DFT results

Calculations on diffusion of interstitial P in Nb-Al compound NbAl3 (I4/mmm, no. 139) (at the highest saddle for diffusion within the (001) plane, P next to 5 Al and 2 Nb, host Al displaced off the lattice sites) with r²SCAN yield a lower vibrational energy ħω of P perpendicular to the migration path (host atoms fixed) of 28 meV and an upper local-mode energy ħω_⊥ of phosphorus transverse to the path (frozen host) of 59 meV.